Simulation summary

Task: estimate the DFT-PBEsol result for Fe5Pt3Ni2 (P4/mmm).
Answer: N(E) within ~0.2 eV of EF 0.707 states/eV per atom, near-EF spin polarization -45.38 % and largest local spin magnetic moment μ_spin 2.772 μB

Q: What does LAK give for Hf2Au3Al3 (Amm2)?
A: The N(E) within ~0.2 eV of EF is 0.409 states/eV per atom.

Q: What does DFT-r2SCAN give for rutile-type ruthenium oxide?
A: The N(E) within ~0.2 eV of EF is 0.481 states/eV per atom and the energy relative to the Pa-3 phase is -62.78 meV per atom.

Q: What does DFT-PBEsol give for SnPbO3 (Pm-3m) (remark: doubtful)?
A: The N(E) within ~0.2 eV of EF is 0.101 states/eV per atom.

Task: estimate the DFT-PBE result for ScMg (Pm-3m) (at the lattice parameters of ScAg).
Answer: N(E) within ~0.2 eV of EF 1.161 states/eV per atom and mean Fermi velocity ⟨vF⟩ 3.169 10⁵ m/s

Task: estimate the DFT-PBE result for VCrMo2N4 (P-3m1) (-3.6% biaxial (0001) strain at constant perpendicular cell length) (remark: doubtful).
Answer: N(E) within ~0.2 eV of EF 0.545 states/eV per atom, E_strain 63.81 meV per atom and mean biaxial stress (tension positive) -33.09 GPa

Task: estimate the DFT-r2SCAN result for Ta2NbSi6 (C222) (-3% biaxial strain in the (001) plane).
Answer: N(E) within ~0.2 eV of EF 0.385 states/eV per atom, E_strain 38.51 meV per atom and mean biaxial stress (tension positive) -14.59 GPa

Q: What does DFT-PBE give for CrAlB3 (Cm) (remark: doubtful)?
A: The N(E) within ~0.2 eV of EF is 0.165 states/eV per atom.

Q: What does WC give for β-LiPb?
A: The N(E) within ~0.2 eV of EF is 0.357 states/eV per atom and the mean Fermi velocity ⟨vF⟩ is 13.57 10⁵ m/s.

Task: estimate the DFT (LDA) result for CuPbAlAs2 (Pmmm).
Answer: N(E) within ~0.2 eV of EF 0.358 states/eV per atom

Task: estimate the DFT-PBE result for InBPAs (P-4m2) (remark: doubtful).
Answer: N(E) within ~0.2 eV of EF 0.084 states/eV per atom

Q: What does SCAN give for MnFeNi6 (P4/mmm)?
A: The N(E) within ~0.2 eV of EF is 0.420 states/eV per atom, the near-EF spin polarization is -32.36 % and the largest local spin magnetic moment μ_spin is 3.678 μB.

Task: estimate the DFT-PBEsol result for W2Mo (Cmme).
Answer: N(E) within ~0.2 eV of EF 0.524 states/eV per atom

Task: estimate the DFT-PBEsol result for In2NP (P3m1) (uniaxial strain ∥ [1-100]: +1.6%, transverse dimensions constant).
Answer: N(E) within ~0.2 eV of EF 0.123 states/eV per atom, E_strain 1.784 meV per atom and tension-positive uniaxial stress 1.917 GPa

Q: What does r2SCAN+rVV10 give for CuSn2ZnO4 (P4mm) (at 4 GPa)?
A: The N(E) within ~0.2 eV of EF is 0.200 states/eV per atom.

Q: What does DFT-r2SCAN give for Y2MnFeO6 (P-6m2) (at 16 GPa) (remark: not the ground state)?
A: The N(E) within ~0.2 eV of EF is 0.187 states/eV per atom, the near-EF spin polarization is 36.61 % and the largest local spin magnetic moment μ_spin is 3.537 μB.

Q: What does DFT-PBEsol give for K4Cd2CS2 (P4/mmm) (at 1.5 GPa)?
A: The N(E) within ~0.2 eV of EF is 0.475 states/eV per atom.

Task: estimate the SCAN result for CrAs (chromium monoarsenide) (Pnma).
Answer: N(E) within ~0.2 eV of EF 0.503 states/eV per atom, near-EF spin polarization 59.25 % and largest local spin magnetic moment μ_spin 3.180 μB
In experiments on it, the ordered moment is 1.67 μB (MnP type, for Cr, double helix).

Task: estimate the DFT-r2SCAN result for PbSrFeBiO6 (F-43m) (remark: not the ground state; doubtful).
Answer: N(E) within ~0.2 eV of EF 0.075 states/eV per atom and near-EF spin polarization 30.28 %

Task: estimate the DFT (LDA) result for CoPt2Ni (Cmmm) (-1% biaxial strain in the (010) plane).
Answer: N(E) within ~0.2 eV of EF 1.373 states/eV per atom, mean Fermi velocity ⟨vF⟩ 2.888 10⁵ m/s, near-EF spin polarization -49.32 % and largest local spin magnetic moment μ_spin 1.721 μB

Task: estimate the rev-vdW-DF2 result for Au4N3Br2Cl (C2) (uniaxial strain ∥ [100]: +3%, transverse dimensions constant) (remark: doubtful).
Answer: N(E) within ~0.2 eV of EF 0.248 states/eV per atom

Q: What does DFT-PBEsol give for GdCo3B2 (P6/mmm) (+1.5% uniaxial strain parallel to [0001])?
A: The N(E) within ~0.2 eV of EF is 0.585 states/eV per atom, the near-EF spin polarization is 0.75 %, the largest local spin magnetic moment μ_spin is 6.788 μB and the tension-positive uniaxial stress is 3.141 GPa.

Q: What does RPBE give for Al2B2N3Sb (Amm2)?
A: The N(E) within ~0.2 eV of EF is 0.165 states/eV per atom.

Q: What does DFT-PBEsol give for VSeTe (P-6m2) (at the lattice parameters of MoSeTe)?
A: The N(E) within ~0.2 eV of EF is 0.605 states/eV per atom, the near-EF spin polarization is -28.82 % and the largest local spin magnetic moment μ_spin is 1.049 μB.

Q: What does rVV10 give for ReSTe (R3m)?
A: The N(E) within ~0.2 eV of EF is 0.872 states/eV per atom, the mean Fermi velocity ⟨vF⟩ is 2.649 10⁵ m/s, the polycrystalline shear modulus in the Voigt-Reuss-Hill approximation is 16.57 GPa, the Young's modulus (Voigt–Reuss–Hill average) is 44.37 GPa, the elastic constant C11 is 102.0 GPa and the elastic constant C12 is 23.27 GPa.

Q: What does SCAN give for Au2CuInSn (P3m1)?
A: The N(E) within ~0.2 eV of EF is 0.303 states/eV per atom.

Q: What does DFT-r2SCAN give for hexagonal close-packed zinc metal (at 10 GPa)?
A: The N(E) within ~0.2 eV of EF is 0.178 states/eV per atom.

Q: What does MS2 give for Li2IrGa (F-43m)?
A: The N(E) within ~0.2 eV of EF is 0.288 states/eV per atom and the mean Fermi velocity ⟨vF⟩ is 8.340 10⁵ m/s.

Task: estimate the r2SCAN+rVV10 result for SbTaAs2F2 (P-6m2).
Answer: N(E) within ~0.2 eV of EF 0.251 states/eV per atom

Q: What does DFT-PBE give for gamma''-NbNi3?
A: The N(E) within ~0.2 eV of EF is 0.434 states/eV per atom, the mean Fermi velocity ⟨vF⟩ is 3.916 10⁵ m/s, the free-carrier plasma energy averaged over all directions is 4.088 eV, the ħω_p,ab is 4.446 eV, the unscreened plasma frequency along c is 3.255 eV and the ρ × λ (directional average) is 13.64 10⁻¹⁶ Ω m².

Q: What does DFT-r2SCAN give for Ti6GaAlC2 (P4/mmm)?
A: The N(E) within ~0.2 eV of EF is 0.566 states/eV per atom.

Q: What does DFT-PBE give for Pd4Se (P-421c) (-1% biaxial strain in the (001) plane)?
A: The N(E) within ~0.2 eV of EF is 0.469 states/eV per atom.